At the DFT (LDA) level, K3Cl2I (space group P-6m2, #187) (external pressure of 2 GPa) shows an a-axis lattice constant of 4.187 Å, a unit-cell edge length c of 11.60 Å, a density of 2.970 g/cm³, a mean NN distance of 3.048 Å, a shortest I–X distance (X in the first shell) of 3.273 Å and a longest I–neighbour distance in the first coordination sphere of 3.273 Å.